DFT results

DFT (r2SCAN) gives Ge$_{3}$Ni$_{2}$Rh in Cmmm a net moment of 0.00 μB per atom.

r2SCAN+rVV10 predicts that GaGeLiSe$_{4}$ in I-4 has a theoretical least direct gap of 2.37 eV.

hybrid DFT (HSE06) gives Ge$_{7}$HfSe$_{7}$Y$_{13}$ in C2 a theoretical band gap of 0.00 eV.

hybrid DFT (HSE06) gives silicon nitride in C2/m a theoretical band gap of 4.96 eV. Measurements on Si3N4 (amorphous) find a band gap of 5.0 eV (stoichiometric).

DFT (r2SCAN) gives AlInO$_{6}$W in P321 an electronic permittivity by r2SCAN of 4.70.

DFT (r2SCAN) gives Er$_{3}$N$_{3}$W(110) in P4/nmm a surface energy of 1.55 J/m².

DFT (r2SCAN) gives LaCo4AlO3N in P4mm (remark: the magnetic order is undecided) a largest atomic moment of 1.95 μB, a magnetisation of 0.72 T, a size of the spin polarisation at Fermi level of 96 % and a lead of parallel spins over the best other order of 0.4 meV per magnetic atom.

DFT (r2SCAN) predicts that ReSi$_{4}$W$_{7}$ in P4/mmm has a bulk modulus of 283 GPa.

DFT (r2SCAN) gives GeNi$_{3}$Si$_{5}$ in Imm2 a bulk modulus of 154 GPa.

r2SCAN+U ΔSCF, scaled to measurement gives BaBr$_{6}$Cs$_{2}$Sr in P2$_{1}$/c an estimated energy of Ce³⁺'s lowest 4f-5d absorption of 3.58 eV.

r2SCAN, against HSE06's band edges gives P on S's site in Li7Ba6Cu3MgGe4Si2S24 in P1 a defect's deepest level, from the nearer band edge of 1.20 eV, a defect's acceptor level, above the valence-band top of 1.20 eV and a defect's classical barrier to capture of 1.57 eV.

DFT (r2SCAN) gives AsCuMg(311) in F-43m (remark: perhaps lowered by a distortion) a surface energy of 0.96 J/m².